crystal  symmetry  case  functional  lowest optical phonon at the zone centre (negative if imaginary) [cm⁻¹]
TiSi2-type RuAl₂  -  uniaxial [100] strain of -1%  GGA-PBEsol  137.2
Hg₂Zn₂S₃Se  P3m1  -  revPBE+D3(BJ)  17.41
PbSnO₂ (lead tin oxide)  P4/nmm  under biaxial strain of +0.8% in the (001) plane  PBE+D3(BJ)  37.32
ScYAl2O6  Imm2  -  GGA-PBE  -74.70
Au₂ZnO₄ (gold zinc oxide)  I4₁/amd  -  r²SCAN  54.93
In₂TeSe  P6₃mc  -  rev-vdW-DF2  18.57
SrBaHfTiO₆  P4/mmm  -  GGA-PBEsol  -229.4
PtIn2  Fm-3m  +2% biaxial strain in the (001) plane, other dimensions held  r²SCAN  121.2
In₂SeS  -  2D slab, biaxially strained in plane by +2%  GGA-PBE  39.68
Hf2ZrSi2N5  I4/mmm  -  PET-OMat-S (machine-learned potential)  -427.9
Zr₃TeSe₃S₂  R3  -  PET-OMAD-S (machine-learned potential)  69.45
γ-TiH  P4₂/mmc  under biaxial strain of +1.2% in the (001) plane  MACE-MPA-0 (machine-learned potential)  162.0
Mo₃WS₈ (molybdenum tungsten sulfide)  Imm2  -  PET-OMAD-S+D3(BJ) (machine-learned potential)  38.35
ThTe₂I₂  -  2D slab  r²SCAN  27.90
δ-WN  -  -  GGA-PBE  450.7
CaMgAsI  Pmm2  -  PET-MAD-S 1.6 (machine-learned potential)  45.32